DFT results

LiMgRh8Zn2Ga4 in I4/mmm; DFT (r2SCAN); mean density of states in a window of roughly ±0.4 eV centred on EF 0.363 states/eV per atom; mixing enthalpy with respect to P4/mmm MgRh4ZnGa2 and P4/mmm LiRh4ZnGa2 -0.730 meV atom⁻¹
ordered TiTaGe1.5Si2.5 in C2; DFT (PBEsol); mean density of states in a window of roughly ±0.4 eV centred on EF 0.316 states/eV per atom
Ti5Nb2C6N in P1; mBEEF; mean density of states in a window of roughly ±0.4 eV centred on EF 0.271 states/eV per atom
Ti2GaC in R-3m, neutral Ti antisite on the Ga site, 28-atom cell; DFT (r2SCAN); mean density of states in a window of roughly ±0.4 eV centred on EF 0.534 states/eV per atom
Zr2TiIr2In3 in Amm2; DFT (r2SCAN); mean density of states in a window of roughly ±0.4 eV centred on EF 0.396 states/eV per atom
Nb4O5 in P4_2/nmc, C replacing O (site 2 of 2), 1 in 20; hybrid DFT (HSE06); mean density of states in a window of roughly ±0.4 eV centred on EF 0.223 states/eV per atom
ordered HfNbS2.5Te1.5 in Pm; r2SCAN+rVV10; mean density of states in a window of roughly ±0.4 eV centred on EF 0.477 states/eV per atom
6R-TaS2 in R3m; vdW-DF-cx; mean density of states in a window of roughly ±0.4 eV centred on EF 0.521 states/eV per atom